DFT results

At the transition-state theory on r²SCAN+rVV10 level, PH3 adsorbed on methylated a-SiO$_{2}$ (SiOCH model) with 2.8 Si-CH$_{3}$ and 1.4 OH per nm² (surface cell area 1.45 nm², p = 10 Pa) (remark: not checked against measurements; one patch of a glass that a learned potential made; the slab may have a lower form) shows a base-10 logarithm of the equilibrium fractional coverage of the intact adsorbate at 250 °C, without reactions of -7.0.